Simulation summary

1. Hg1 S1 Se1 Zn1 (P3m1, trigonal), at 0.5 GPa: HSE06@PBE theoretical minimum vertical band gap 1.208 eV
2. Ge1 H2 Mg2 O5 (Imm2, orthorhombic), +3% shear strain between [010] and [001]: GLLB-SC theoretical minimum vertical band gap 7.441 eV
3. Ge1 N8 Si4 Ti1 (I-4, tetragonal): PBE0 theoretical band gap 4.71 eV
4. PdNi3In2 (P-6m2), -1% biaxial strain in the (0001) plane: PET-OMat-S (machine-learned potential) E(ε) − E(0) 2.661 meV atom⁻¹, half-trace of the in-plane stress tensor (compression negative) -2.621 GPa
5. Cu2InScO4 (P-3m1): DFT (PBE) cell volume per atom 13.6 Å^3/atom
6. N2 Nb1 Zr1 (P-6m2, hexagonal), -0.5% biaxial strain in the (0001) plane: MACE-MPA-0 (machine-learned potential) lowest Γ-point phonon frequency excluding acoustic modes (imaginary reported as negative) 172.8 cm⁻¹
7. Ga1 In1 N2 (P-4m2, tetragonal): DFT (PBEsol) (remark: without LO-TO splitting) top zone-centre optical mode 607 cm⁻¹
8. Pt1 S2 Se2 W1 (P-3m1, trigonal): PBE+D3(BJ) ρ 8.761 g/cm^3, average nearest-neighbor distance ⟨d_NN⟩ 2.469 Å, cell parameter a 3.457 Å, lattice parameter c 11.01 Å, mean distance d_avg of the 6 nearest atoms from the W site 2.564 Å
9. Bi1 Cl2 Sb1 Se2 (P2_1/m, monoclinic): PBE+D3 cell volume per atom 28.4 Å^3/atom
10. MgPbZr2S6 (Pmm2): HSE06@PBE theoretical minimum vertical band gap 2.853 eV
11. Na2 Pt1 (P6_3/mmc, hexagonal), +1% biaxial strain in the (10-10) plane: MACE-MPA-0 (machine-learned potential) (remark: without LO-TO splitting) top zone-centre optical mode 214 cm⁻¹
12. perovskite NaSbO3 (Pnma), started as Pna21: r2SCAN meta-GGA enthalpy of formation -1.81 eV/atom
13. Co1 Cu1 (P6_3/mmc, hexagonal): WC density of states within about 0.2 eV of the Fermi energy 0.946 states/eV per atom, average Fermi velocity 3.317 10⁵ m/s, spin polarization ratio near the Fermi energy -63.47 %, max. atomic spin moment m_s 1.605 μ_B
14. Br1 F6 K2 Te1 (Fm-3m, cubic): SevenNet-0 (machine-learned potential) lowest Γ-point phonon frequency excluding acoustic modes (imaginary reported as negative) -101.9 cm⁻¹
15. Al8C3Si3 (C2/m): r2SCAN meta-GGA density of states within about 0.4 eV of the Fermi energy 0.226 states/eV per atom
16. Bi2 O6 Sc1 V1 (C2/c, monoclinic): PBE+U magnetic moment 0.20 μB per atom
17. As2 Ba1 Co1 Fe1 (I-4m2, tetragonal), +1% biaxial strain in the (001) plane: MACE-MPA-0 (machine-learned potential) cell volume per atom 19.9 Å^3/atom
18. tetragonal hafnium dioxide, +2% biaxial strain in the (001) plane: DFT (PBEsol) E(ε) − E(0) 16.03 meV atom⁻¹, half-trace of the in-plane stress tensor (compression negative) 11.41 GPa
19. Al2 Ga1 O6 Sc1 (R3, rhombohedral): SevenNet-0 (machine-learned potential) (remark: without LO-TO splitting) top zone-centre optical mode 671 cm⁻¹
20. NbW3CN3 (Cm), -1.5% biaxial strain in the (001) plane: DFT (PBE) cell parameter a 5.639 Å, unit-cell edge length b 5.735 Å, lattice parameter c 5.818 Å, ρ 14.09 g/cm^3, average nearest-neighbor distance ⟨d_NN⟩ 2.175 Å, shortest Nb nearest-neighbour distance 2.179 Å
21. niobium diselenide, ultrathin sheet, -0.75% biaxial strain in its plane: MACE-MPA-0 (machine-learned potential) (remark: without LO-TO splitting) top zone-centre optical mode 289 cm⁻¹
22. As1 K1 Sn1 (P6_3mc, hexagonal): r2SCAN meta-GGA elastic stiffness coefficient c33 42.54 GPa, elastic stiffness coefficient c44 17.29 GPa, Hill-averaged Poisson ratio 0.234, longitudinal sound speed in the polycrystalline material 3.641 km s⁻¹, polycrystalline transverse sound velocity 2.147 km s⁻¹, Debye temperature Θ_D from the average sound velocity 223.9 K
23. SnPbSTe (Pmn21): SCAN hole eff. mass (directional harmonic avg.) 0.107 mₑ
24. TaWSe4, sheet, +4.8% uniaxial strain along a shortest lattice vector: DFT (PBE) density of states within about 0.2 eV of the Fermi energy 0.468 states/eV per atom, E(ε) − E(0) 20.97 meV atom⁻¹, uniaxial stress (tension positive) 4.019 N/m